* aqueous species Mg(C2H4O7P2)(H2O)4²⁻, octahedral, singlet, ligand bound by 2 phosphoryl O, protonated at alcohol O; ligand, in any protonation state: 1-hydroxyethane-1,1-diphosphonate: ωB97M-V/SMD//B3LYP-D4 with no outer waters intrinsic atomic orbital charge on Mg 1.64 e, intrinsic atomic orbital charge on the 1-hydroxyethane-1,1-diphosphonate ligand -3.59 e, mean intrinsic atomic orbital charge per water ligand -0.01 e, intrinsic atomic orbital charge on the most positive H 0.430 e
* ZrO2:Ca (Pca2₁, 3.12% cation-site substitution, 1.56% of O sites vacant for charge balance), clamped to the polar phase's (001) plane at 0% biaxial strain, in its own lowest orientation, one quasi-random Zr31CaO63 cell: PBEsol (remark: not checked against measurements) shortest edge of the pseudocubic cell 5.055 Å, middle edge of the pseudocubic cell 5.090 Å, longest edge of the pseudocubic cell 5.259 Å
* dissociative electron capture by gaseous FeO(OH)2 to give Fe(OH)2 + O⁻: r2SCAN-D4//ωB97X-D3(BJ) (remark: not checked against measurements; the double hybrid and the other functionals disagree) thermochemical threshold energy at 0 K 2.39 eV
* CH2CHC(O)CHC + O → CHCHC(O)CHC + OH reaction with all species adsorbed on Ru(0001): optB88-vdW//rev-vdW-DF2 (remark: the same calculation in rev-vdW-DF2 missed its lab check) activation barrier from the separately adsorbed reactants 1.76 eV